Cl<sub>7</sub>KSb<sub>2</sub> in #2
functional: r2SCAN with spin–orbit coupling
spin-orbit-induced spin splitting in the valence band: 0.00 meV
spin-splitting parameter α of the valence band: 0.00 eV Å
spin splitting of the conduction band: 0.00 meV
CB spin-splitting coefficient α: 0.00 eV Å

HgCdS<sub>2</sub> (mercury cadmium sulfide) in #31
functional: r2SCAN with spin–orbit coupling
spin-orbit-induced spin splitting in the valence band: 2 meV
spin-splitting parameter α of the valence band: 0.28 eV Å
spin splitting of the conduction band: 0.00 meV
CB spin-splitting coefficient α: 0.11 eV Å

H<sub>5</sub>Na<sub>3</sub>O<sub>16</sub>S<sub>4</sub> in #1
functional: r2SCAN with spin–orbit coupling
spin-orbit-induced spin splitting in the valence band: 0.00 meV
spin splitting of the conduction band: 0.00 meV

Fr<sub>4</sub>PoS in #123
functional: r2SCAN with spin–orbit coupling
spin-orbit-induced spin splitting in the valence band: 0.00 meV
spin-splitting parameter α of the valence band: 0.00 eV Å
spin splitting of the conduction band: 0.00 meV
CB spin-splitting coefficient α: 0.00 eV Å

Rb<sub>2</sub>CaHf<sub>3</sub>O<sub>8</sub> (rubidium calcium hafnium oxide) in #160
functional: r2SCAN with spin–orbit coupling
spin-orbit-induced spin splitting in the valence band: 2 meV
spin splitting of the conduction band: 0.00 meV

Sr<sub>3</sub>MgBr<sub>8</sub> (strontium magnesium bromide) in #21
functional: r2SCAN with spin–orbit coupling
spin-orbit-induced spin splitting in the valence band: 13 meV
spin-splitting parameter α of the valence band: 0.10 eV Å
spin splitting of the conduction band: 0.00 meV

Pb<sub>2</sub>ZrTiO<sub>6</sub> (lead zirconium titanium oxide) in #6
functional: r2SCAN with spin–orbit coupling
spin-orbit-induced spin splitting in the valence band: 13 meV
spin-splitting parameter α of the valence band: 0.41 eV Å
spin splitting of the conduction band: 11 meV
CB spin-splitting coefficient α: 0.35 eV Å

C<sub>15</sub>H<sub>18</sub>N<sub>2</sub>O<sub>2</sub>S in #2
functional: r2SCAN with spin–orbit coupling
spin-orbit-induced spin splitting in the valence band: 0.00 meV
spin-splitting parameter α of the valence band: 0.00 eV Å
spin splitting of the conduction band: 0.00 meV
CB spin-splitting coefficient α: 0.00 eV Å

BiF<sub>5</sub>N<sub>2</sub> in #71
functional: r2SCAN with spin–orbit coupling
spin-orbit-induced spin splitting in the valence band: 0.00 meV
spin-splitting parameter α of the valence band: 0.00 eV Å
spin splitting of the conduction band: 0.00 meV
CB spin-splitting coefficient α: 0.00 eV Å

CsZnRhF6 in Imma
functional: r2SCAN with spin–orbit coupling
spin-orbit-induced spin splitting in the valence band: 0.00 meV
spin-splitting parameter α of the valence band: 0.00 eV Å
spin splitting of the conduction band: 0.00 meV
CB spin-splitting coefficient α: 0.00 eV Å

BaSr<sub>2</sub>Sc<sub>2</sub>O<sub>6</sub> (barium strontium scandium oxide) in #139
functional: r2SCAN with spin–orbit coupling
spin-orbit-induced spin splitting in the valence band: 0.00 meV
spin-splitting parameter α of the valence band: 0.00 eV Å
spin splitting of the conduction band: 0.00 meV
CB spin-splitting coefficient α: 0.00 eV Å

NaPtRhO<sub>4</sub> (sodium platinum rhodium oxide) in #74
functional: r2SCAN with spin–orbit coupling
spin-orbit-induced spin splitting in the valence band: 0.00 meV
spin-splitting parameter α of the valence band: 0.00 eV Å
spin splitting of the conduction band: 0.00 meV
CB spin-splitting coefficient α: 0.00 eV Å

Al<sub>2</sub>AsH<sub>3</sub>O<sub>7</sub> in #12
functional: r2SCAN with spin–orbit coupling
spin-orbit-induced spin splitting in the valence band: 0.00 meV
spin-splitting parameter α of the valence band: 0.00 eV Å
spin splitting of the conduction band: 0.00 meV
CB spin-splitting coefficient α: 0.00 eV Å

CsRbZrF6 in P-31c
functional: r2SCAN with spin–orbit coupling
spin-orbit-induced spin splitting in the valence band: 0.00 meV
spin-splitting parameter α of the valence band: 0.00 eV Å
spin splitting of the conduction band: 0.00 meV
CB spin-splitting coefficient α: 0.00 eV Å

Mg2PBr in R-3m
functional: r2SCAN with spin–orbit coupling
spin-orbit-induced spin splitting in the valence band: 0.00 meV
spin-splitting parameter α of the valence band: 0.00 eV Å
spin splitting of the conduction band: 0.00 meV
CB spin-splitting coefficient α: 0.00 eV Å

RbLaPd<sub>2</sub>H<sub>6</sub> (rubidium lanthanum palladium hydride) in #15
functional: r2SCAN with spin–orbit coupling
spin-orbit-induced spin splitting in the valence band: 0.00 meV
spin-splitting parameter α of the valence band: 0.00 eV Å
spin splitting of the conduction band: 0.00 meV
CB spin-splitting coefficient α: 0.00 eV Å

Sr<sub>2</sub>HfO<sub>4</sub> (strontium hafnium oxide) in #55
functional: r2SCAN with spin–orbit coupling
spin-orbit-induced spin splitting in the valence band: 0.00 meV
spin-splitting parameter α of the valence band: 0.00 eV Å
spin splitting of the conduction band: 0.00 meV
CB spin-splitting coefficient α: 0.00 eV Å

C<sub>7</sub>H<sub>7</sub>ClN<sub>2</sub>O<sub>3</sub> in #15
functional: r2SCAN with spin–orbit coupling
spin-orbit-induced spin splitting in the valence band: 0.00 meV
spin-splitting parameter α of the valence band: 0.00 eV Å
spin splitting of the conduction band: 0.00 meV
CB spin-splitting coefficient α: 0.00 eV Å

C<sub>13</sub>H<sub>11</sub>ClN<sub>2</sub>OPt in #2
functional: r2SCAN with spin–orbit coupling
spin-orbit-induced spin splitting in the valence band: 0.00 meV
spin-splitting parameter α of the valence band: 0.00 eV Å
spin splitting of the conduction band: 0.00 meV
CB spin-splitting coefficient α: 0.00 eV Å

ThPaN<sub>3</sub> (thorium protactinium nitride) in #62
functional: r2SCAN with spin–orbit coupling
spin-orbit-induced spin splitting in the valence band: 0.00 meV
spin-splitting parameter α of the valence band: 0.00 eV Å
spin splitting of the conduction band: 0.00 meV
CB spin-splitting coefficient α: 0.00 eV Å

Cs2HF in R-3m
functional: r2SCAN with spin–orbit coupling
spin-orbit-induced spin splitting in the valence band: 0.00 meV
spin-splitting parameter α of the valence band: 0.00 eV Å
spin splitting of the conduction band: 0.00 meV
CB spin-splitting coefficient α: 0.00 eV Å

TlAgTe (thallium silver telluride) in #62
functional: r2SCAN with spin–orbit coupling
spin-orbit-induced spin splitting in the valence band: 0.00 meV
spin-splitting parameter α of the valence band: 0.00 eV Å
spin splitting of the conduction band: 0.00 meV
CB spin-splitting coefficient α: 0.00 eV Å

kingite (Al<sub>3</sub>(PO<sub>4</sub>)<sub>2</sub>F<sub>3</sub>·7H<sub>2</sub>O)
functional: r2SCAN with spin–orbit coupling
spin-orbit-induced spin splitting in the valence band: 0.00 meV
spin-splitting parameter α of the valence band: 0.00 eV Å
spin splitting of the conduction band: 0.00 meV
CB spin-splitting coefficient α: 0.00 eV Å

hcp Kr in P63/mmc
functional: r2SCAN with spin–orbit coupling
spin-orbit-induced spin splitting in the valence band: 0.00 meV
spin-splitting parameter α of the valence band: 0.00 eV Å
spin splitting of the conduction band: 0.00 meV
CB spin-splitting coefficient α: 0.00 eV Å

C<sub>7</sub>H<sub>8</sub>IN in #19
functional: r2SCAN with spin–orbit coupling
spin-orbit-induced spin splitting in the valence band: 0.00 meV
spin splitting of the conduction band: 13 meV

AlIn<sub>2</sub>SbSe<sub>6</sub> in #15
functional: r2SCAN with spin–orbit coupling
spin-orbit-induced spin splitting in the valence band: 0.00 meV
spin-splitting parameter α of the valence band: 0.00 eV Å
spin splitting of the conduction band: 0.00 meV
CB spin-splitting coefficient α: 0.00 eV Å

AgBCl<sub>4</sub> in #112
functional: r2SCAN with spin–orbit coupling
spin-orbit-induced spin splitting in the valence band: 0.00 meV
spin splitting of the conduction band: 0.00 meV

Sn2SiF8 in C2/m
functional: r2SCAN with spin–orbit coupling
spin-orbit-induced spin splitting in the valence band: 0.00 meV
spin-splitting parameter α of the valence band: 0.00 eV Å
spin splitting of the conduction band: 0.00 meV
CB spin-splitting coefficient α: 0.00 eV Å

C<sub>5</sub>H<sub>12</sub>ClN in #14
functional: r2SCAN with spin–orbit coupling
spin-orbit-induced spin splitting in the valence band: 0.00 meV
spin-splitting parameter α of the valence band: 0.00 eV Å
spin splitting of the conduction band: 0.00 meV
CB spin-splitting coefficient α: 0.00 eV Å

Tl<sub>4</sub>Cd<sub>3</sub>F<sub>10</sub> (thallium cadmium fluoride) in #139
functional: r2SCAN with spin–orbit coupling
spin-orbit-induced spin splitting in the valence band: 0.00 meV
spin-splitting parameter α of the valence band: 0.00 eV Å
spin splitting of the conduction band: 0.00 meV
CB spin-splitting coefficient α: 0.00 eV Å

Fr2NaGa3F12 in R-3m
functional: r2SCAN with spin–orbit coupling
spin-orbit-induced spin splitting in the valence band: 0.00 meV
spin-splitting parameter α of the valence band: 0.00 eV Å
spin splitting of the conduction band: 0.00 meV
CB spin-splitting coefficient α: 0.00 eV Å

Li2Cr2O7·2H2O in C2/c
functional: r2SCAN with spin–orbit coupling
spin-orbit-induced spin splitting in the valence band: 0.00 meV
spin-splitting parameter α of the valence band: 0.00 eV Å
spin splitting of the conduction band: 0.00 meV
CB spin-splitting coefficient α: 0.00 eV Å